DFT results

| compound | space group | system | method | remark | ionization potential (IP) [eV] |
|---|---|---|---|---|---|
| Bi5Sb7 | Cm | (010) surface plane, 6.6 Å film | BEEF-vdW | - | 4.73 |
| H2P2ZrO6 | - | N_O center in a sheet, 1 in 18 | r²SCAN+rVV10 | doubtful | 6.33 |